When the reaction Si* + F* + Htfac(g) → Si(tfac)* + HF(g) (tfac = trifluoroacetylacetonate) at a top Si atom (originally bonded to 3 O and 1 F) on alpha-cristobalite SiO2 (101) surface bearing 4.9 F per square nanometre (1.63 nm² supercell) is calculated with RPBE//r2SCAN+rVV10 (remark: not checked against measurements), the reaction energy of ligand uptake is 1.37 eV.

We ran ωB97M-V//r2SCAN+rVV10 on the reaction Al(acac)2* + F* + Sn(acac)2(g) → Al(acac)3* + SnF(acac)(g) at a top Al atom (originally bonded to 3 O and 3 F) on fluorine-passivated α-Al2O3(0001) with 15.3 fluorine atoms per nm² (1.37 nm² supercell) (remark: not checked against measurements; a state may be metastable) and found that its reaction energy of ligand uptake is 0.46 eV.